Q: What does r2SCAN+rVV10 give for the etch step (*N)2(*NH)Si(OH) + HF(g) → (*N)2SiF(OH)···*NH2 (HF adding across the Si-N back bond (to *NH), with a neighbouring group of the surface as the proton's relay) on (0001) face of beta-Si3N4 carrying 6.0 OH and 6.0 NH groups per square nanometer (1.50 nm² cell) (remark: the surface is metastable, as it has a lower form)?
A: The final-state length of the newly formed Si–F bond is 1.75 Å, the final-state length of the newly formed O–H bond is 0.96 Å and the final-state length of the newly formed N–H bond is 1.03 Å.

Task: estimate the HSE06-D3//r2SCAN+rVV10 result for InMe3 adsorbed on bare α-Al2O3(0001) (coverage 0.73 per nm², intact) (remark: not checked against measurements; at best metastable, as a reacted form is lower in r2SCAN+rVV10).
Answer: energy of adsorption, negative when adsorption is favorable -1.26 eV

Task: estimate the r²SCAN result for H in an interstitial position complexed with a Mg atom occupying a Hf lattice site (H(i)–Mg(Hf)) in HfZrO4 [Pc] (polar orthorhombic phase, Hf and Zr in alternate (001) planes, charge -1).
Answer: QTAIM charge of a single Zr atom 3.1 Å away from the defect centre 2.65 e, QTAIM charge of a single O atom 3.1 Å away from the defect centre -1.35 e, QTAIM charge of a single Hf atom 3.1 Å away from the defect centre 2.63 e, QTAIM charge of a single Zr atom 3.2 Å away from the defect centre 2.65 e, QTAIM charge of a single Hf atom 3.2 Å away from the defect centre 2.65 e and QTAIM charge of a single O atom 3.3 Å away from the defect centre -1.35 e

Task: estimate the GGA-PBEsol result for Hf0.5Zr0.5O2 in the tetragonal P42/nmc phase with 12.5% lanthanum and 12.5% tantalum substitution on the cation sublattice (stress-free, one quasi-random Hf12Zr12La4Ta4O64 cell) (remark: not checked against measurements; the tetragonal cell is distorted, and is tetragonal only on average).
Answer: ε∞ (mean) 5.38

Q: What does RPBE//rev-vdW-DF2 give for breakdown of CCHCCCH(C)O already adsorbed on ruthenium (10-15) into CCHCC* and CCHO*?
A: The activation energy from the adsorbed reactant is 0.53 eV.

Task: estimate the LAK on r2SCAN geometries result for a Ga atom (bonded to 5 O; 3.57 Å from the defect) at interstitial H (charge -1; as H on metal; nearest metals Ga at 1.9 Å, In at 1.9 Å, Ga at 3.2 Å, Ga at 3.2 Å and Ga at 3.4 Å) in amorphous InGaZnO4 (a-InGaZnO4) (remark: such values missed their lab check; a learned potential made the glass; usually not the lowest form at this charge; includes a lasting rearrangement of the glass).
Answer: ⁷¹Ga quadrupole coupling C_Q (eQV_zz/h) -19.4 MHz

Task: estimate the rev-vdW-DF2 result for an ordered monolayer of the carboxylic acid C9H18O2 (R-COOH → RCOO* + ½ H2, R = octyl) on clean Ta(110) (5.21 molecules per nm², 2 per cell) (remark: this kind of calculation missed its lab check; such tilts were far too large; a carboxylate has bent over, and binds through its carbon too).
Answer: average inclination of the tails to the substrate normal 29.5 deg

Q: What does r²SCAN give for interstitial molecular O2 in amorphous indium gallium oxide (In:Ga = 1:5) (at a site beside a void where it rests at charge 0 as a triplet O2 molecule, with O bonded to no metal, and O bonded to no metal) (remark: a learned potential made the glass; not checked against measurements, and a related check on crystals missed; one site in one model; includes a lasting rearrangement of the glass)?
A: The effective Hubbard correlation energy U of the defect is 0.44 eV.

Task: estimate the r2SCAN+rVV10 result for anatase-phase TiO2 in which 2 Al and 2 Sb replace Ti atoms in a cell of 8 formula units (lowest arrangement found, stress-free, space group C2/m) (remark: not checked against measurements).
Answer: average Ti bond length 1.947 Å, ECoN(Ti) 5.9, average Al bond length 1.903 Å, ECoN(Al) 5.9, average Sb bond length 1.972 Å and ECoN(Sb) 6

Q: What does r²SCAN give for B-doped tetragonal (P42/nmc) HfO2 with B on 6.25% of cation sites and compensating vacancies on 1.56% of O sites (stress-free, one quasi-random Hf30B2O63 cell) (remark: not checked against measurements; the tetragonal cell is distorted, and is tetragonal only on average)?
A: The ε∞ (mean) is 4.57.

Q: What does optB88-vdW//rev-vdW-DF2 give for SiCl(CH3)2_ads on copper (111) (remark: the same calculation in rev-vdW-DF2 missed its lab check)?
A: The formation energy with CH4(g), SiH4(g), HCl(g) and H2(g) as reference species is -1.13 eV.

Task: estimate the r2SCAN+rVV10 result for tetragonal (P42/nmc) Hf0.5Zr0.5O2 with N on 6.25% of the anion sites and compensating vacancies on 3.12% of the O sites (stress-free, one quasi-random Hf16Zr16O58N4 cell) (remark: the tetragonal cell is distorted, and is tetragonal only on average).
Answer: crystal density 8.287 g/cc

Q: What does harmonic transition-state theory on rev-vdW-DF2 give for cyclo[C(CCH2)CHCH(O)CHCHCH]_ads → cyclo[C(CCH)CHCH(O)CHCHCH]_ads + H_ads at the molybdenum (111) surface (remark: this method missed its lab check on barriers)?
A: The log10 of the rate constant of the forward reaction in s⁻¹ at 200 °C is 10.7, the log10 of the rate constant of the forward reaction in s⁻¹ at 300 °C is 11.2, the log10 of the rate constant of the forward reaction in s⁻¹ at 400 °C is 11.5 and the log10 of the reverse rate constant in s⁻¹ at 300 °C, per site at unit coverages is 6.5.

Q: What does rev-vdW-DF2 give for the elementary step *NO → *N + *O on Ni(111) (remark: this method missed its lab check)?
A: The activation energy from the adsorbed reactant is 1.33 eV.

Task: estimate the optB88-vdW//rev-vdW-DF2 result for adsorbed SiF on the (110) surface of tungsten (1.14 nm² cell) (remark: the program warned about an electronic state).
Answer: adlayer formation energy per adsorbate at 13.2 nm⁻², from HF(g), SiH4(g) and H2(g) -2.02 eV

Q: What does ωB97X-D3(BJ) give for gaseous Mo(EtCp)H2 (name: (ethylcyclopentadienyl)dihydridomolybdenum)?
A: The minimum center–ligand bond length r(Mo–C) is 2.283 Å, the longest Mo–C distance from the central atom to a ligand is 2.388 Å, the distance between the central Mo atom and a coordinating H atom is 1.750 Å, the smallest EtCp-Mo-H angle is 127 degrees, the largest EtCp-Mo-H angle is 128 degrees and the H–Mo–H angle is 94 deg.

Q: What does r2SCAN-D4//ωB97X-D3(BJ) give for the gas-phase dissociative electron attachment e⁻ + Ta(OEt)5 → Ta(OEt)4⁻ + OEt (remark: not checked against measurements; a structure keeps a stray imaginary mode)?
A: The 0 K thermochemical threshold energy is 3.74 eV.

Q: What does rev-vdW-DF2 give for SiHCl on Si-terminated tetragonal WSi2(112)?
A: The net Bader charge of the adsorbate is 0.02 e, the ΔWF on adsorption, 1.24 nm² per adsorbate is 0.18 eV and the harmonic ν_max of the adsorbate is 2113 cm-1.

Q: What does ωB97M-V//ωB97X-D3(BJ) give for the gas-phase ion-pair formation e⁻ + GaCl2(OiPr) → GaCl2⁻ + OiPr⁺ (rearranged) + e⁻ (remark: not checked against measurements)?
A: The 0 K thermochemical threshold energy is 6.14 eV.

Q: What does rev-vdW-DF2 give for MoOI2 adspecies on the Si termination of Mo5Si3(110) (remark: this method missed its lab check on binding energies)?
A: The free energy of adsorption with harmonic vibrational contributions at 200 °C and 10 Pa is -3.25 eV, the free energy of adsorption with harmonic vibrational contributions at 300 °C and 10 Pa is -2.93 eV and the free energy of adsorption with harmonic vibrational contributions at 400 °C and 10 Pa is -2.61 eV.

Q: What does r2SCAN+rVV10 give for a Si atom (bonded to C and 3 Cl, and to N of the surface) of intact adsorbed Si(nPr)Cl3 on clean (100)-oriented TiN surface (coverage 0.86 per nm²) (remark: at best metastable, as a reacted form is lower; a bond of the surface opens)?
A: The d(Si–C) is 1.89 Å, the distance from Si to its nearest bonded Cl neighbour is 2.12 Å, the largest bonded Si–Cl distance is 2.39 Å, the adsorbate–substrate bond distance d(Si–N) is 1.73 Å and the vertical distance above the highest heavy atom of the adsorbate-free surface is 2.3 Å.

Q: What does r2SCAN with HSE06 band edges give for Cu on Zr's site in ZrO2 [Pca21] (remark: the carriers may be the host's own; a charge may not be stable; this method missed its lab check)?
A: The max. stable charge state q is 4 e.

Task: estimate the r2SCAN+rVV10 result for the etch step F(g) → F (on its neighbour Si), with the surface's Si-Si parted (the first reaction of F• near the Ge-Si dimer bond of (*Ge)2(*SiF)GeF) on F-terminated Si0.5Ge0.5(100)-(2×1) surface with one F per dimer atom (1.22 nm² cell) (remark: this method missed its lab check on barriers; a barrierless path may exist; a lower path may exist; a structure isn't fully relaxed; another bond may react more easily; its electronic state is in doubt; one random arrangement of the alloy; semilocal DFT tends to lower or remove radicals' barriers; the etchant has already bound at the start; the saddle covers only part of the step; the saddle may be that of another motion).
Answer: reverse activation energy 0.89 eV

Task: estimate the B2GP-PLYP-D3(BJ)//ωB97X-D3(BJ) result for the gas-phase dissociative electron attachment e⁻ + MoSF2 → MoSF + F⁻ (remark: not checked against measurements; spin-contaminated).
Answer: 0 K thermochemical threshold energy 1.93 eV

Q: What does r2SCAN-D4/SMD//B3LYP-D4 give for the aqueous cleavage of the Sn-O bond of Sn(OH)3-OSn(OH)3 (a cluster model of SnO2) by HF (no further explicit waters, etchant at 1 mol/L, a path on which the metal first binds the new group) (remark: this method missed its lab check; the change with temperature is unreliable; the metal has fewer neighbors than in many solids, so may react far more easily than its film; the metal may hold too few waters; ωB97M-V's barriers on metals are below measured ones; forms with a further bridge, which can be much lower, were left out)?
A: The log10 k (Eyring, per bond, k in s⁻¹, 80 °C, 1 M etchant) is 4.4.

Task: estimate the transition-state theory on r2SCAN+rVV10 result for the etch step (*Ge)(*GeH)2GeF + HF(g) + NH3(g) → (*Ge)(*GeH)GeF2 + *GeH2 + NH3(g) (HF breaking the Ge-Ge chain bond, with NH3 as the proton's relay) on Ge(110), with one H on each top Ge atom (1.36 nm² cell) (remark: this method missed its lab check on barriers).
Answer: log10 of the forward rate constant (s⁻¹) at 25 °C, starting from the adsorbed reactant -22.0, log10 of the forward rate constant (s⁻¹) at 250 °C, starting from the adsorbed reactant -7.3 and log10 of the forward rate constant (s⁻¹) at 600 °C, starting from the adsorbed reactant 0.5

Task: estimate the optB88-vdW//rev-vdW-DF2 result for the reaction CHNH* → CNH* + H* on Ni-terminated δ-Ni2Si(100) (axes b < a < c) (remark: not checked against measurements).
Answer: reaction energy E_rxn, non-interacting separate adsorbates 0.40 eV

Task: estimate the r2SCAN-D4//ωB97X-D3(BJ) result for dissociative ionization of gas-phase SbOBr by electron impact to give SbO⁺ + Br + 2e⁻ (remark: not checked against measurements).
Answer: 0 K thermochemical threshold energy 11.19 eV

Task: estimate the HSE result for oxygen interstitial defect in a-In-Ga-O, In/Ga = 2/1 (at a site where it rests at charge 0 as a peroxide ion, with O bonded to Ga at 1.86 Å, In at 2.17 Å, and O bonded to In at 2.22 Å, In at 2.52 Å, Fermi level at the conduction band minimum, against ½O2) (remark: a learned potential made the glass; not checked against measurements, and a related check on crystals missed; a single hole may be bound too weakly; one site in one model; includes a lasting rearrangement of the glass; a lower form of another sort isn't counted).
Answer: energy required to form the defect in charge state -1 0.65 eV

Q: What does PBE0-D3(BJ)//ωB97X-D3(BJ) give for the gas-phase dissociative electron attachment e⁻ + isoprene → CH3CCH2⁻ + C2H3 (parent molecule: 2-methyl-1,3-butadiene) (remark: not checked against measurements)?
A: The 0 K thermochemical threshold energy is 4.23 eV.

Task: estimate the LAK on r2SCAN geometries result for a Ga atom (bonded to 4 O; 2.41 Å from the defect) at interstitial H (charge -1; as a hydroxyl; nearest metals Ga at 2.4 Å, Ga at 2.6 Å, Ga at 2.7 Å, Ga at 2.8 Å and Ga at 2.9 Å) in amorphous Ga2O3 (a-Ga2O3) (remark: such values missed their lab check; a learned potential made the glass; metals trap two of the electrons, and in HSE06 such forms are almost never as stable as charge +1; includes a lasting rearrangement of the glass).
Answer: ⁷¹Ga quadrupole coupling C_Q (eQV_zz/h) 19.8 MHz

Q: What does r2SCAN-D4//ωB97X-D3(BJ) give for the gas-phase DEA pathway of B(SiH3)2 with B(SiH3)⁻ as the ionic fragment and SiH3 as the neutral fragment (remark: not checked against measurements)?
A: The 0 K thermochemical threshold energy is 2.23 eV.